{"compound": "α-cristobalite SiO2(101) with 4.9 Q³ silanols/nm²", "system": "O atom (in C3H9O4Si; bonded to O and Si) of the adsorbed product of the step O-SiHMe(OEt)* + O3 → O-SiH(OEt)(OOOMe)* (earlier: SiHMe(OEt)2 binds at O-H and loses OEt as EtOH), surface coverage 0.61 nm⁻²", "method": "r2SCAN ΔSCF on r2SCAN+rVV10 geometries", "remark": "its lab check passed, but had no case like this; the product may have lower forms; less sure, as electrons probably drifted into a level that the hole pulls down", "O 1s binding energy (referenced to the vacuum level of the adsorbate-free surface, calibrated to one measured line) [eV]": 538.34, "XPS chemical shift of O 1s from the substrate component [eV]": 0.37, "final-state contribution to the O 1s core-level shift relative to the substrate peak [eV]": -0.61}
{"compound": "hydroxylated (0001) slab of hexagonal La2O3 (OH coverage: 10.0 nm⁻²)", "system": "O atom (in C6H19N3OTa; bonded to H and Ta, and to 2 La of the surface; donating an H bond to O) of the adsorbed product of the step O-Ta(NMe2)4* + H2O → O-Ta(NMe2)3(OH)* + HNMe2 (earlier: Ta(NMe2)5 binds at O-H and loses NMe2 as HNMe2), surface coverage 0.83 nm⁻²", "method": "HSE06 ΔSCF on r2SCAN+rVV10 geometries", "remark": "its lab check passed, but had no case like this; one of several forms of this termination; the surface is metastable, as it has a lower form; the product may have lower forms; a little less sure, as it converged slowly", "O 1s binding energy (referenced to the vacuum level of the adsorbate-free surface, calibrated to one measured line) [eV]": 534.67}
{"compound": "hydroxylated monoclinic HfO2(001) surface (7.6 bridging OH/nm²)", "system": "surface O atom (bonded to 2 Hf, and to Al of the adsorbate; 0.2 Å below the adsorbate-free surface's top heavy atom) beside the adsorbed product of the step O-H* + AlMe2Cl → O-AlMeCl* + CH4, surface coverage 0.95 nm⁻²", "method": "r2SCAN ΔSCF on r2SCAN+rVV10 geometries", "remark": "its lab check passed, but had no case like this; the product may have lower forms", "O 1s binding energy (referenced to the vacuum level of the adsorbate-free surface, calibrated to one measured line) [eV]": 535.70, "XPS chemical shift of O 1s from the substrate component [eV]": 0.40, "initial-state component of the O 1s binding energy shift with respect to the substrate line [eV]": -0.01, "final-state contribution to the O 1s core-level shift relative to the substrate peak [eV]": 0.41}
{"compound": "OH-terminated bixbyite In2O3(111) with a bridging OH density of 3.4 nm⁻²", "system": "O atom (in C2H6InO; bonded to C and In; accepting an H bond from O) of the adsorbed product of the step O-InMe2* + H2O2 → O-InMe(OMe)* + H2O (earlier: InMe3 binds at O-H and loses Me as CH4), surface coverage 0.56 nm⁻²", "method": "PBEsol ΔSCF on r2SCAN+rVV10 geometries", "remark": "its lab check passed, but had no case like this; the product may have lower forms", "O 1s binding energy (referenced to the vacuum level of the adsorbate-free surface, calibrated to one measured line) [eV]": 535.50, "XPS chemical shift of O 1s from the substrate component [eV]": 1.44}
{"compound": "Si(100)-(2×1), with one OH and one H on each dimer, and every OH on the same side of the row", "system": "O atom (in a molecule with no bond to the surface; bonded to H and O; accepting an H bond from O, donating an H bond to O; one of 2 alike) of intact adsorbed H2O2, coverage 0.85 per nm²", "method": "PBEsol ΔSCF on r2SCAN+rVV10 geometries", "remark": "the surface is metastable, as it has a lower form; at best metastable, as a reacted form is lower; less sure, as electrons probably drifted into a level that the hole pulls down; a charge-transfer final state, so the main line may lie higher", "O 1s binding energy (referenced to the vacuum level of the adsorbate-free surface, calibrated to one measured line) [eV]": 537.48}
{"compound": "amorphous InGaZnO4 surface with OH at an areal density of 6.9 nm⁻²", "system": "surface O atom (bonded to 2 Ga, and to Sn of the adsorbate; 1.6 Å below the adsorbate-free surface's top heavy atom) beside the adsorbed product of the step O-SnBr3* + H2O → O-SnBr2(OH)* + HBr (earlier: SnBr4 binds at O-H and loses Br as HBr), surface coverage 0.86 nm⁻²", "method": "HSE06 ΔSCF on r2SCAN+rVV10 geometries", "remark": "its lab check passed, but had no case like this; one small patch, and a learned potential made the glass; the surface is metastable, as it has a lower form; the product may have lower forms", "O 1s binding energy (referenced to the vacuum level of the adsorbate-free surface, calibrated to one measured line) [eV]": 535.63, "XPS chemical shift of O 1s from the substrate component [eV]": 1.09}
{"compound": "bare Cu2O(111) surface", "system": "surface O atom (bonded to H and 3 Cu; donating an H bond to O; 0.4 Å below the adsorbate-free surface's top heavy atom) beside reacted 2,2,6,6-tetramethyl-3,5-heptanedione (enol) (split into C11H19O2 (on Cu) and H (on O)), surface coverage 0.81 nm⁻²", "method": "HSE06 ΔSCF on r2SCAN+rVV10 geometries", "remark": "its lab check passed, but had no case like this; another termination may be more stable; the surface is metastable, as it has a lower form; includes a rearrangement of the slab; other products may be lower", "O 1s binding energy (referenced to the vacuum level of the adsorbate-free surface, calibrated to one measured line) [eV]": 537.61, "XPS chemical shift of O 1s from the substrate component [eV]": 1.94}
{"compound": "hydroxylated wurtzite ZnO(0001), with 5.6 bridging OH per nm²", "system": "O atom (in HOZn; bonded to H and Zn, and to Zn of the surface) of the adsorbed product of the step O-ZnMe* + H2O → O-Zn(OH)* + CH4 (earlier: ZnMe2 binds at O-H and loses Me as CH4), coverage 0.92 per nm²", "method": "PBEsol ΔSCF on r2SCAN+rVV10 geometries", "remark": "its lab check passed, but had no case like this; the slab has an unscreened polarization field; the slab's own field lowers the top's lines by roughly 0.2 eV against the substrate's; the product may have lower forms", "O 1s binding energy (referenced to the vacuum level of the adsorbate-free surface, calibrated to one measured line) [eV]": 534.72, "XPS chemical shift of O 1s from the substrate component [eV]": 1.20}